Crystal & Space group & Case & Method & Remark & Result & measured \\
\hline
As1 Ba2 O6 Sc1 & Fm$\bar{3}$m, cubic & F$_\text{O}$ defect, 1 out of 24 & DD-r2SCANH & doubtful & calculated largest energy gap near the Fermi level 1.781 eV & - \\
YAlCO & P63mc & - & B1WC & - & calculated largest energy gap near the Fermi level 2.267 eV; calculated E$_{LUMO}$ − E$_{HOMO}$ 2.267 eV & - \\
zirconium tin sulfide ZrSn$_{2}$S$_{6}$ & P$\bar{3}$1m, trigonal & As$_\text{S}$ defect, 1 out of 18 & HSE06+D3(BJ) & - & calculated largest energy gap near the Fermi level 0.988 eV; calculated E$_{LUMO}$ − E$_{HOMO}$ 0.988 eV; total magnetization of the cell 1 μB; maximum local spin moment 0.477 μB & - \\
bismuth sulfide Bi$_{2}$S$_{3}$ & P$\bar{1}$, triclinic & V$_\text{S}^{0}$ defect (4-fold site), 30 atoms per supercell & DD-r2SCANH & - & calculated largest energy gap near the Fermi level 1.325 eV; calculated E$_{LUMO}$ − E$_{HOMO}$ 1.325 eV & undoped Bi2S3 (orthorhombic, Pnma): band gap 1.3 eV \\